Mo self-diffusion in bulk Mo was studied in RPBE (remark: the same calculation in r2SCAN missed its lab check), where its migration barrier of the Mo self-interstitial equals 0.03 eV.